ZrPd2Ag in Pmmn by r²SCAN => orbital-resolved DOS at EF for Zr 4d (eV⁻¹ per Zr atom) 0.87, orbital-resolved DOS at EF for Pd 4d (eV⁻¹ per Pd atom) 0.14, orbital-resolved DOS at EF for Ag 4d (eV⁻¹ per Ag atom) 0.051
La4SbTe7 in P-4m2 by r²SCAN+rVV10 => orbital-resolved DOS at EF for La 5d (eV⁻¹ per La atom) 0.075, orbital-resolved DOS at EF for La 4f (eV⁻¹ per La atom) 0.037, orbital-resolved DOS at EF for Sb 5s (eV⁻¹ per Sb atom) 0.021, orbital-resolved DOS at EF for Sb 5p (eV⁻¹ per Sb atom) 0.39, orbital-resolved DOS at EF for Te 5s (eV⁻¹ per Te atom) 0.010, orbital-resolved DOS at EF for Te 5p (eV⁻¹ per Te atom) 0.13